DFT results

## gas-phase dissociative ionization e⁻ + ZrCl2(OiPr) → ZrCl(OiPr)⁺ + Cl + 2 e⁻
ωB97M-V//ωB97X-D3(BJ) results
remark: not checked against measurements
thermochemical threshold energy at 0 K: 11.69 eV

## SiHCl3 on clean monoclinic ZrO2(-111), not dissociated, surface concentration 0.75E14 cm-2
r2SCAN+rVV10 results
remark: at best metastable, as a reacted form is lower in r2SCAN+rVV10
deformation energy of the surface: 0.77 eV
deformation energy of the adsorbate: 2.08 eV
interaction energy of the deformed adsorbate and surface: -4.39 eV
nonlocal dispersion term of the adsorption energy: -0.46 eV
zero-point energy change on adsorption: 0.05 eV
highest harmonic wavenumber of the adsorbate: 1942 cm-1

## an adlayer of CH2CHCH2 on Co/Si-terminated CoSi(100), 1.17 nm² cell
RPBE//rev-vdW-DF2 results
remark: not checked against measurements
mean formation energy per adsorbate (6.8 per nm², against CH4(g) and H2(g)): 4.32 eV

## α-cristobalite SiO2(101) with 4.9 single silanols per nm², reaction O-BCl2* + NH3 → O-BCl(NH2)* + HCl (co-reactant's ligand exchange; following O-H* + BCl3 → O-BCl2* + HCl; the grafted B is bonded to one O of the surface), 1.63 nm² cell
r2SCAN+rVV10 results
remark: not checked against measurements; other bonds change too
reaction energy (from the separated reactants to the separated products): -0.36 eV

## acetylacetone (enol) adsorbed on Si0.5Ge0.5(100)-(2×1), with one H on each dimer atom, coverage 0.82 per nm², reacted: C5H9O2 (with H from the surface, on Si), 1 O-H bond opened and 1 O-H bond formed
r2SCAN+rVV10 results
remark: not checked against measurements; one random arrangement of the alloy; other products may be lower
reactive adsorption energy from the gas (negative if exothermic): -1.17 eV

## the 180° domain wall on (110) in polar orthorhombic (Pca21) Hf0.5Zr0.5O2, a twin that exchanges a and b, by the operation (b,a,-c), cations ordered in planes that alternate along c
r2SCAN+rVV10 results
mean bond length of Hf (inside a domain): 2.144 Å
mean bond length of Zr (inside a domain): 2.159 Å
mean bond length of Hf (at the wall): 2.138 Å
mean bond length of Zr (at the wall): 2.177 Å
mean bond length of Zr (at the moving wall's transition state): 2.184 Å
mean bond length of Hf (at the moving wall's transition state): 2.184 Å

## gas-phase reaction ZrH4 + H2S → ZrH3(SH) + H2
r2SCAN-D4//PBE0-D3(BJ) results
remark: not checked against measurements
reaction enthalpy at 298 K: -153.8 kJ/mol

## In-Ga-O in the amorphous phase (In:Ga at. ratio 1:2), In atom (bonded to 6 O; to 5 O without the defect; 3.06 Å from the defect) at interstitial H (charge -1; as a hydroxyl; nearest metals Ga at 2.3 Å, Ga at 2.5 Å, In at 2.7 Å, Ga at 2.9 Å and In at 3.1 Å)
LAK on r2SCAN geometries results
remark: such values missed their lab check, which had only other elements; a learned potential made the glass; metals trap two of the electrons, and in HSE06 such forms are almost never as stable as charge +1; the sign means little, as η is near 1
quadrupole coupling C_Q of ¹¹⁵In: 221 MHz